We ran rev-vdW-DF2 on the reaction BH* → B* + H* on Mo(110) precovered with 8.9 Cl per nm² (1.12 nm² cell) (remark: this method missed its lab check on clean surfaces' barriers; the barrier may be too high, as the path starts above the reactants' lowest state; the layer rearranges into a higher form than its reference, and a lower one may exist) and found that its barrier height from the adsorbed reactant to the transition state is 1.02 eV and its ΔETS relative to the clean surface (gas-phase reference for both) is 1.23 eV.
When the reaction PhEt* → cyclo[C(CH2CH2)CHCHCHCHCH]* + H* on Ru(10-15) (PhEt: ethylbenzene) is calculated with optB88-vdW//rev-vdW-DF2 (remark: the same calculation in rev-vdW-DF2 missed its lab check), the barrier height from the adsorbed reactant to the transition state is 0.45 eV and the ETS relative to the gas-phase reactant is -2.10 eV.
We ran RPBE//rev-vdW-DF2 on the loss of one H atom from adsorbed CH2CHCH to the Rh(111) surface, leaving CH2CHC* and H* and found that its barrier height from the adsorbed reactant to the transition state is 0.38 eV.